Relaxed structures from a DFT study of an O vacancy near the interface of amorphous Al2O3 on ZnO(11-20)

They can include metastable forms and reference structures, such as a clean host or a free molecule. Learned potentials proposed many of the starting structures, and made any amorphous part.

A periodic cell (Al100O277Zn128, charge +2), relaxed in HSE06:
505
Lattice="11.2082 10.4233 0 -11.2082 10.4233 0 0 0 24.4161" pbc="T T T"
Zn -3.666 13.121 0.244
Zn 7.523 13.145 0.231
O -7.27 7.174 0.5
O 3.95 7.167 0.493
O -1.507 1.745 0.565
Zn 3.834 5.163 0.59
O 7.562 10.049 0.58
O -3.661 10.05 0.591
Zn -1.671 10.216 0.582
Zn 9.557 10.214 0.564
O -1.582 12.18 0.571
Zn 3.829 15.593 0.613
O -3.651 4.607 0.728
O 1.864 4.632 0.735
O -3.649 15.023 0.703
O 1.856 15.062 0.744
Zn 1.859 2.63 0.771
O -1.74 7.286 0.829
Zn -3.582 7.929 0.814
Zn 1.995 7.914 0.758
Zn 7.625 7.932 0.797
O -9.211 9.83 0.806
O 2.003 9.813 0.803
O -7.429 12.517 0.816
O 3.773 12.514 0.84
Zn 1.849 13.053 0.77
O -1.741 17.723 0.799
Zn 1.993 18.356 0.764
Zn -1.895 5.255 0.919
Zn -7.465 10.508 0.907
Zn 3.744 10.503 0.909
Zn -1.897 15.684 0.893
Zn 4.824 7.81 2.243
O -4.509 12.511 2.2
O 6.711 12.507 2.214
Zn -0.877 12.96 2.239
Zn -4.575 15.624 2.242
Zn -0.867 2.529 2.251
O 4.72 4.658 2.273
Zn -4.574 5.207 2.267
O 6.681 7.206 2.339
Zn -6.387 7.816 2.25
O -6.354 9.806 2.328
O -0.836 9.785 2.334
O 4.872 9.802 2.32
O 10.377 9.781 2.331
Zn -10.18 10.416 2.342
Zn 1.023 10.41 2.33
Zn -4.5 10.559 2.296
Zn 6.724 10.556 2.282
O -0.813 14.962 2.35
O 4.722 15.081 2.289
O 1.036 1.983 2.376
O -0.809 4.528 2.368
Zn 1.029 5.234 2.45
O -4.533 7.209 2.354
O 1.116 7.188 2.416
Zn -0.738 7.828 2.421
O 1.023 12.402 2.371
Zn -6.348 13.112 2.381
Zn 4.871 13.113 2.388
O 1.115 17.616 2.42
Zn -0.741 18.247 2.401
Zn 1.025 15.662 2.458
O -1.738 1.966 3.934
O -3.631 4.597 3.939
Zn 3.86 5.234 3.941
O -7.307 7.215 3.907
O 3.905 7.214 3.899
O -3.617 9.801 3.9
O 7.615 9.788 3.888
Zn -7.318 10.413 3.949
Zn -1.753 10.42 3.944
Zn 3.89 10.412 3.924
O -7.321 12.399 3.941
O -1.75 12.4 3.915
Zn -3.613 13.054 3.851
Zn 7.609 13.051 3.863
O -3.634 15.031 3.921
Zn 2.009 2.58 3.979
O 2.008 4.562 4
Zn -1.755 5.176 3.99
O -1.73 7.158 3.991
Zn -3.596 7.815 3.965
Zn 2.035 7.839 4.009
Zn 7.613 7.797 3.954
O -9.198 9.815 3.986
O 2.016 9.813 3.97
Zn 9.482 10.41 3.95
O 3.898 12.4 3.951
Zn 2.016 13.004 3.957
O 2.014 14.986 3.996
Zn -1.758 15.599 3.975
Zn 3.865 15.66 3.954
O -1.724 17.585 3.984
Zn 2.035 18.267 4.012
Zn -0.793 2.572 5.55
Zn 4.82 7.797 5.549
O 4.835 9.78 5.534
Zn -4.512 10.408 5.543
Zn 6.701 10.398 5.491
O -4.516 12.393 5.514
O 6.71 12.376 5.544
Zn -0.795 12.996 5.524
Zn -4.538 15.62 5.54
O 1.076 1.956 5.609
O -0.797 4.548 5.6
O 4.8 4.575 5.555
Zn -4.527 5.207 5.557
Zn 1.071 5.177 5.619
O -4.516 7.182 5.599
O 1.086 7.157 5.608
O 6.694 7.184 5.601
Zn -6.381 7.801 5.55
Zn -0.787 7.785 5.593
O -6.383 9.777 5.559
O -0.819 9.767 5.568
O 10.403 9.771 5.6
Zn -10.138 10.402 5.592
Zn 1.038 10.402 5.559
O 1.079 12.382 5.578
Zn -6.386 13.014 5.557
Zn 4.84 13.021 5.559
O -0.789 14.979 5.582
O 4.81 15 5.566
Zn 1.076 15.609 5.608
O 1.091 17.591 5.62
Zn -0.782 18.208 5.585
Zn 3.793 10.402 7.074
Zn -3.568 12.98 7.125
Zn 7.657 13.009 7.144
O -1.698 1.931 7.212
Zn 2.018 2.564 7.225
O -3.583 4.545 7.168
O 2.008 4.541 7.239
Zn -1.707 5.165 7.231
Zn 3.872 5.171 7.184
O -1.709 7.142 7.22
O 3.902 7.148 7.179
O -7.303 7.158 7.19
Zn -3.574 7.783 7.214
Zn 2.025 7.759 7.224
Zn 7.637 7.753 7.216
O 1.969 9.739 7.167
O 7.635 9.745 7.178
O -9.195 9.75 7.206
O -3.578 9.759 7.165
Zn -7.317 10.382 7.166
Zn -1.707 10.368 7.222
Zn 9.503 10.386 7.232
O -7.322 12.362 7.172
O -1.7 12.354 7.168
O 3.911 12.381 7.186
Zn 2.03 13.001 7.172
O -3.58 14.972 7.151
O 2.027 14.977 7.219
Zn -1.705 15.573 7.214
Zn 3.896 15.603 7.198
O -1.706 17.564 7.218
Zn 2.034 18.191 7.232
Zn 6.452 10.47 8.472
O 4.742 9.73 8.649
Zn -4.535 15.553 8.741
Zn -0.756 2.542 8.82
O 4.822 4.519 8.8
Zn -4.504 5.155 8.783
Zn -0.756 7.748 8.819
Zn -6.353 7.772 8.802
Zn 4.818 7.765 8.82
O -6.37 9.747 8.774
Zn -10.091 10.37 8.815
Zn -4.491 10.36 8.8
Zn 1.107 10.355 8.819
O -4.48 12.349 8.773
O 1.133 12.343 8.81
O 6.735 12.324 8.812
Zn -0.746 12.939 8.77
Zn -6.353 12.96 8.767
Zn 4.842 12.998 8.807
O -0.758 14.928 8.834
O 4.828 14.963 8.833
Zn -0.76 18.158 8.813
O 1.113 1.921 8.882
O -0.782 4.506 8.855
Zn 1.093 5.128 8.882
O -4.487 7.13 8.865
O 1.11 7.114 8.865
O 6.719 7.161 8.889
O -0.761 9.729 8.851
O 10.404 9.728 8.896
Zn 1.111 15.568 8.85
O 1.11 17.556 8.881
O -3.561 14.97 10.347
O -3.569 4.455 10.352
Zn 3.89 5.077 10.436
O 3.923 7.036 10.404
O -7.255 7.125 10.438
O -1.66 7.075 10.438
Zn 2.093 7.726 10.437
O -9.201 9.723 10.43
O -3.53 9.685 10.375
O 2.091 9.702 10.387
Zn 3.971 10.32 10.416
Zn -7.326 10.366 10.371
O -7.243 12.35 10.402
O -1.669 12.26 10.391
O 3.993 12.326 10.447
Zn 7.684 12.901 10.437
Zn -3.519 12.954 10.354
Zn 2.131 12.966 10.363
O -1.685 17.51 10.426
O -1.64 1.819 10.481
Zn 2.091 2.52 10.507
O 2.009 4.509 10.513
Zn -1.697 5.081 10.51
Zn -3.525 7.722 10.466
Zn -1.655 10.254 10.537
O 2.05 14.951 10.469
Zn -1.651 15.466 10.495
Zn 3.921 15.572 10.472
Zn 2.093 18.183 10.461
Zn 7.611 7.275 10.573
Zn 9.949 10.368 10.642
O 5.375 9.413 11.352
O -6.301 9.733 11.923
Zn -0.65 12.785 11.945
Zn -4.432 5.093 12.023
Zn 4.905 7.685 12.023
O 1.242 12.228 12.004
O -4.399 12.253 12.033
Zn -0.565 2.416 12.087
O -0.69 4.373 12.094
Zn -0.734 7.623 12.082
Zn -6.353 7.744 12.087
Zn -4.405 10.211 12.084
Zn 1.241 10.221 12.091
O 6.76 12.239 12.114
Zn -6.33 12.869 12.075
Zn 4.862 12.913 12.133
O -0.653 14.755 12.071
O -6.326 14.888 12.102
O 4.877 14.945 12.143
Zn -4.428 15.4 12.101
Zn -0.732 18.01 12.079
O 1.3 1.773 12.177
Zn 1.162 5.099 12.249
O 1.243 7.189 12.241
O -0.649 9.615 12.194
Zn -9.965 10.236 12.228
Zn 1.157 15.56 12.172
O 1.22 17.579 12.222
O 6.771 6.955 12.306
O -4.48 7.083 12.254
O -0.669 19.982 12.266
Zn 6.473 10.264 12.587
O -3.197 4.16 13.135
O 8.039 9.241 13.116
O -3.133 14.498 13.139
O -1.968 6.535 13.227
O -3.09 9.277 13.191
O 2.794 9.438 13.18
O -1.935 16.895 13.18
O -8.534 9.376 13.258
O 2.461 4.16 13.424
O 3.782 6.762 13.386
O -1.856 11.933 13.417
O -7.472 12.005 13.4
O 9.297 11.986 13.416
O 3.602 12.103 13.432
Al -3.42 12.825 13.424
O 2.447 14.657 13.371
O 3.735 17.225 13.427
Al 2.356 7.779 13.539
Al -7.045 10.298 13.523
Al 2.061 12.929 13.451
Al 7.769 12.91 13.454
Al 4.002 5.006 13.603
Al 7.929 7.53 13.63
Al -3.341 7.581 13.572
Al 2.241 18.156 13.619
Al -1.549 4.845 13.663
Al -1.491 15.22 13.656
Al 3.988 15.482 13.671
Al 2.191 2.376 13.82
Al -1.554 9.954 13.889
Al 9.507 9.907 13.979
Al 3.728 10.535 14.209
O 0.238 5.553 14.341
O 0.558 2.853 14.375
O -5.626 9.952 14.422
O 5.449 10.194 14.383
O 0.63 13.301 14.366
O 0.196 15.976 14.383
O -0.179 0.229 14.632
O -0.011 10.709 14.594
O -1.172 8.377 14.83
O -4.42 12.385 14.79
Al -0.768 12.376 14.842
O 6.779 12.493 14.836
Al -0.84 1.939 14.859
O 4.902 14.625 14.894
O -6.279 14.657 14.877
O -1.508 18.701 14.901
O -1.693 3.727 15.087
Al 0.007 7.082 15.141
O 1.445 8.141 15.067
O -1.644 14.09 15.08
O 1.22 18.549 15.06
Al -0.22 17.5 15.173
Al 1.281 4.34 15.294
O 7.398 7.194 15.273
O -3.632 7.39 15.335
Al 1.317 14.781 15.328
Al -4.374 10.648 15.364
Al 6.748 10.795 15.427
O -2.592 10.399 15.521
O 8.487 10.466 15.491
O 2.621 10.716 15.649
O 2.746 5.549 15.733
Al 1.033 9.84 15.703
Al -10.242 9.864 15.715
O -8.807 10.814 15.678
O 2.788 15.981 15.663
O 2.52 2.985 15.759
Al -5.098 13.585 15.915
O 2.462 13.445 16.019
Al 6.164 13.704 15.974
Al 3.769 4.16 16.285
O -4.336 4.912 16.261
O -6.221 7.688 16.332
O 4.925 7.748 16.328
Al -2.159 7.852 16.257
Al 3.782 14.569 16.316
Al -4.834 6.591 16.417
O -4.352 15.195 16.369
Al 6.219 6.458 16.465
Al -2.474 18.023 16.467
O -1.092 1.83 16.612
O -0.852 6.688 16.622
O -0.986 12.245 16.61
O -0.992 17.026 16.682
Al -1.235 3.585 16.792
Al -8.056 11.919 16.846
Al -1.153 14.001 16.774
O 0.368 4.376 16.871
O -6.574 13.108 16.926
O 0.38 14.844 16.871
Al 3.438 6.769 16.987
O -4.856 10.381 17.03
Al 3.179 12.001 16.95
O 4.693 13.09 16.95
Al 3.466 17.152 16.99
O 6.296 10.542 17.081
Al -1.697 10.637 17.091
Al 9.446 10.597 17.078
O -0.034 9.757 17.196
O -0.074 20.209 17.211
O -3.982 12.958 17.295
O 7.287 13.225 17.361
O 4.615 5.429 17.456
O 4.515 15.771 17.513
Al -6.178 9.105 17.618
O 1.744 6.855 17.726
O -2.412 8.807 17.693
O 8.811 8.909 17.678
Al 5.017 9.123 17.673
O 1.746 17.24 17.709
O 7.357 6.915 17.775
O -7.271 10.477 17.817
Al -3.767 4.627 17.927
O 3.896 10.482 17.858
Al -3.756 14.609 17.89
Al 0.203 5.922 17.979
O -3.98 6.627 18.001
Al 0.193 16.353 17.986
O -1.993 4.479 18.146
O -2.034 14.737 18.125
Al -4.192 11.518 18.25
Al 7.02 11.741 18.24
O -7.324 7.892 18.413
O -9.045 12.022 18.42
O 3.904 7.885 18.457
O 2.147 12.03 18.483
O -2.503 11.141 18.619
O 8.66 11.201 18.619
O 2.812 4.163 18.791
Al -0.109 19.479 18.84
Al -3.575 8.12 18.871
Al 7.645 8.275 18.872
Al -0.096 9.03 18.856
Al 4.528 4.5 19.013
O 2.79 14.579 18.958
Al 1.348 3.06 19.079
O -0.502 7.308 19.124
O -5.034 9.131 19.136
Al 4.516 14.935 19.086
O -0.505 17.752 19.118
Al 2.356 18.075 19.144
Al 2.37 7.671 19.163
O 6.15 9.187 19.158
Al -8.37 10.554 19.173
Al 2.826 10.57 19.234
Al 1.324 13.498 19.162
O -4.93 14.532 19.208
O 6.282 14.645 19.246
O -0.326 2.419 19.345
O -9.572 9.245 19.296
O 1.638 9.253 19.316
O 0.436 4.766 19.401
O -0.328 12.8 19.405
O 0.351 15.17 19.376
Al -1.21 3.979 19.736
Al -1.244 14.356 19.741
O -4.912 11.856 19.921
O 6.288 11.957 19.93
Al -1.512 11.672 20.105
Al 9.694 11.72 20.064
O -0.81 9.941 20.19
O 10.391 9.979 20.176
O -2.542 2.819 20.297
O -2.574 13.181 20.294
O 2.181 6.654 20.488
O -3.037 7.748 20.495
O 8.161 7.771 20.47
Al -5.492 10.235 20.466
Al 5.731 10.32 20.47
Al -4.243 13.512 20.54
Al 6.998 13.603 20.521
O 2.19 17.055 20.485
Al 2.32 4.828 20.645
Al -1.393 6.983 20.649
O -7.29 10.298 20.636
Al -1.414 17.388 20.623
O 4.196 4.755 20.74
O 3.929 10.332 20.666
Al 2.381 15.23 20.733
O 1.812 3.055 20.839
O 4.228 15.152 20.83
O -1.696 5.253 20.902
O 1.753 13.493 20.929
O -1.761 15.659 20.863
O -4.299 4.407 21.816
O -0.161 7.67 21.764
O -4.561 9.641 21.838
O 6.654 9.678 21.83
O -4.347 14.786 21.784
O -0.176 18.034 21.751
O -1.057 1.212 21.946
Al -0.328 20.396 21.936
Al -0.321 9.907 21.957
O -9.821 10.609 22.009
O 1.39 10.579 22.017
O -1.079 11.575 21.972
Al 5.28 5.084 22.079
O -5.741 6.847 22.144
O 5.465 6.843 22.122
Al 1.611 7.103 22.143
Al -4.099 7.787 22.116
Al 7.103 7.796 22.088
Al 5.321 15.511 22.141
Al 1.605 17.537 22.13
Al 1.666 1.989 22.177
Al 1.642 12.376 22.224
O 1.833 5.279 22.346
Al -8.07 10.121 22.32
Al 3.144 10.114 22.342
O 1.866 15.727 22.398
Al -2.528 4.956 22.494
O -8.273 8.286 22.515
O 2.945 8.277 22.521
Al -2.556 15.37 22.469
O -7.894 12.002 22.694
O 3.3 11.995 22.729
O -2.731 17.213 22.74
O -2.715 6.8 22.771
O -2.41 3.318 23.108
O -2.41 13.736 23.072
Al -1.074 2.287 23.356
Al -6.63 7.93 23.395
Al 4.588 7.923 23.387
O -1.034 9.225 23.449
Al -1.096 12.684 23.358
O -1.043 19.664 23.399
O 0.69 2.785 23.467
O 0.665 13.129 23.516
O -6.588 14.593 23.469
O 4.653 14.59 23.519
Al -0.986 17.804 23.515
O -0.897 5.331 23.584
Al -0.976 7.371 23.553
O -6.69 9.814 23.555
O 4.526 9.809 23.563
Al -4.847 10.159 23.602
Al 6.368 10.164 23.597
O -5.078 11.995 23.614
O 6.125 11.997 23.635
Al -6.646 12.819 23.649
O -0.896 15.759 23.565
Al 4.555 12.816 23.674
Al 0.851 5.087 23.753
O -4.82 8.248 23.802
O 6.398 8.251 23.775
Al 0.85 15.578 23.784
O 0.882 6.991 23.898
O 0.869 17.45 23.903
